[B3LYP] Ca1 Mn1 O5 Si1 (space group C2/c), neutral oxygen vacancy: change in net spin moment caused by a single vacancy = 0.00 μ_B
[r2SCAN+rVV10] Ba3 Cd1 Mg1 Sb2 Te2 (space group R3m), neutral tellurium vacancy: change in net spin moment caused by a single vacancy = 1 μ_B
[r2SCAN] Au2 Cu1 Ti3 (space group Pmma), neutral copper vacancy: change in net spin moment caused by a single vacancy = 0.50 μ_B
[r2SCAN+rVV10] Cs8PdI6 (space group P4/mmm), neutral I vacancy: change in net spin moment caused by a single vacancy = 0.00 μ_B
[r2SCAN] C4 Re2 W3 (space group P6_3/mmc), neutral carbon vacancy: change in net spin moment caused by a single vacancy = 0.00 μ_B
[r2SCAN] O7 Os2 Pb2 (space group Fd-3m), neutral oxygen vacancy: change in net spin moment caused by a single vacancy = 0.00 μ_B
[r2SCAN] Hf1 O12 Ra4 Ta1 Zr2 (space group P4/mmm), neutral oxygen vacancy: change in net spin moment caused by a single vacancy = 0.00 μ_B
[r2SCAN] Ag5 Cd4 Cu1 Ga2 In8 Li4 S24 (space group P-4), neutral silver vacancy: change in net spin moment caused by a single vacancy = 0.00 μ_B
[r2SCAN+rVV10] scandium(III) selenide (space group Ia-3), neutral selenium vacancy: change in net spin moment caused by a single vacancy = 0.86 μ_B
[r2SCAN] ScHfZn4 (space group F-43m), neutral Zn vacancy: change in net spin moment caused by a single vacancy = -0.99 μ_B
[r2SCAN] Ga11 K31 Te12 (space group P3), neutral tellurium vacancy: change in net spin moment caused by a single vacancy = 0.01 μ_B
[r2SCAN+rVV10] MgZrS3 (space group C2/m), neutral S vacancy: change in net spin moment caused by a single vacancy = 0.00 μ_B